crystal  space group  system  method  remark  result
LaMg2NbN4  Pmn21  carbon replacing nitrogen, crystallographic site 2a located at 0, 0.14, 0.53  DD-RSH-CAM  further charges may be stable  transition level above valence band (+3/0) 1.53 eV; transition level below conduction band (+3/0) 2.43 eV; transition level above valence band (0/-1) 1.75 eV; transition level below conduction band (0/-1) 2.21 eV
zinc rhodate (ZnRh2O4)  Fd-3m  vanadium replacing rhodium, at the allowed chemical potentials that minimize its formation energy  r²SCAN with HSE06 band edges  -  formation energy with Fermi level in mid gap 0.70 eV
Nb5Ni4P4 (1 0 0) surface  I4/m  P-terminated, with Nb beneath  r²SCAN  -  outer atoms move out from slab middle (P) -0.05 Å
1T-hafnium(IV) sulfide  -  vacant sulfur site  r²SCAN+rVV10 with HSE06 band edges  further charges may be stable  unpaired electrons (charge +2) 0.00; unpaired electrons (charge +1) 1